Compound; Symmetry; Method; V/N [Å³/atom]
monoclinic GeAs; C2/m; DFT (LDA); 22.4